DFT results

Within HSE06, Al on Ga's site next to Mg on Ga's site in wurtzite GaN in P63mc (charge 0, spin 1/2, about C1 symmetry, nucleus: Ga with 4 N at 1.91 to 1.96 Å, 1.91 Å from the atom with the most spin, the higher in isotropic coupling's size of 2 such) (remark: may not be the lowest state of this charge; not fully relaxed; the cell is far too small for this state) is found to have a quadrupole coupling eQVzz/h of ⁶⁹Ga of -10.0 MHz, a field-gradient asymmetry η of 0.04, a net spin on the atom (in its Voronoi cell) of -0.002 electrons, a net s spin on the atom (in its PAW sphere) of -0.002 electrons, a net p spin on the atom (in its PAW sphere) of -0.002 electrons and a net d spin on the atom (in its PAW sphere) of 0.003 electrons. A defect pair of Ga-site Li and an O vacancy in β-Ga2O3 in C2/m, monoclinic (charge +1, spin 1/2, on the Ga site with 4 O at a mean 1.84 Å and the O site with 3 Ga at a mean 1.91 Å, about C1 symmetry, nucleus: Ga with 6 O at 1.92 to 2.07 Å, 2.03 Å from the atom with the most spin) was studied in PBEsol on HSE06 geometries, where its quadrupole coupling eQVzz/h of ⁶⁹Ga equals -8.19 MHz and its net spin on the atom (in its Voronoi cell) equals -0.005 electrons.